rhombohedral Mo2Na3Cl9 [#155] was studied in DFT-PBE, where its largest atomic moment equals 1.37 μB, its magnetisation equals 0.00 T and its lead of parallel spins over the best other order equals -130 meV per magnetic atom.
hexagonal Hf2N2Te [#194] was studied in DFT-r2SCAN, where its volume equals 16 Å³ per atom.
B2 PdLu was studied in DFT-r2SCAN, where its shear modulus equals 39 GPa and its Young's modulus equals 106 GPa.
Within DFT-r2SCAN, hexagonal Mn3YB2 [#191] is found to have a volume of 12 Å³ per atom.